Simulation summary

BaYCuS3 in Cmcm; DFT-r2SCAN; mean atomic volume 23.2 Å3/atom
Ca3Th2Ti2N6 in I4/mmm, No. 139; DFT-r2SCAN; mean atomic volume 18.3 Å3/atom
EuNi2Ir3 in P6/mmm, No. 191; DFT-r2SCAN; mean atomic volume 15.9 Å3/atom
MnFeSe2 in P-4m2, No. 115; DFT-r2SCAN; mean atomic volume 25.1 Å3/atom